Simulation summary

When the Ta(Hf)-Nᵢ complex in monoclinic HfO₂ is calculated with hybrid DFT (HSE06) (remark: Ta_Hf–N_i can rearrange into a lower defect; shallow levels aren't counted), the upper limit of the stable charge-state range is 4 e and the lowest stable charge state is -4 e.